{"compound": "arsenic dangling bond with two Ga and one In back-bond neighbors near the interface between Al2O3 and In0.5Ga0.5As(110)", "system": "1.0 Å into the In0.5Ga0.5As from interface 1, the upper (110) face of In0.5Ga0.5As against Al2O3, total charge 0, reaction: As• + NH3 → As-NH2 + H", "method": "r²SCAN+rVV10", "remark": "one path at one site in one model; the released atom ends up bonded, not free; an end point may not be fully relaxed; not checked against measurements", "E_FS relative to neutral DB + NH3(g) [eV]": 0.80}